r2SCAN+rVV10 with HSE06 band edges gives Ce on the Cd site (Ce<sub>Cd</sub>) in Cd<sub>4</sub>MgS<sub>5</sub> (space group I-4) (remark: further charges may be stable) an unpaired electron count at charge +2 of 0.00 and an unpaired electron count at charge +1 of 1.